Computed values

- α-Al2O3 (R-3c), Mg on Al's site, charge +1, spin 1, about C1 symmetry, nucleus: Al with 6 O at 1.83 to 1.99 Å, 6.31 Å from the atom with the most spin: r2SCAN on HSE06 geometries (remark: the isotropic part lacks core polarization) ²⁷Al isotropic hyperfine coupling constant -9.78 MHz, ²⁷Al anisotropic hyperfine constant b (A∥ = a + 2b) 0.27 MHz
- wurtzite AlN (P63mc), nitrogen-on-aluminum antisite defect (NAl), charge -2, spin 1, about Cs symmetry, nucleus: Al with 4 N at 1.86 to 1.93 Å, 2.41 Å from the atom with the most spin, mean of 2 alike: r2SCAN on HSE06 geometries (remark: the isotropic part lacks core polarization) ²⁷Al isotropic hyperfine coupling constant 27.2 MHz, ²⁷Al anisotropic hyperfine constant b (A∥ = a + 2b) 2.25 MHz